DFT results

Q: What does HSE06 on r2SCAN geometries give for the 48 Zn atoms in amorphous Ga-Zn-O with Ga:Zn = 1:2 (melt-quench model no. 3, without defects) (remark: such values missed their lab check; a learned potential made the glass)?
A: The mean abs(C_Q) of Zn-67 over all sites is 22.1 MHz, the average absolute nuclear quadrupole coupling constant (C_Q) of ⁶⁷Zn for the 38 sites with 4-fold oxygen coordination is 22.8 MHz and the average absolute nuclear quadrupole coupling constant (C_Q) of ⁶⁷Zn for the 10 sites with 5-fold oxygen coordination is 19.7 MHz.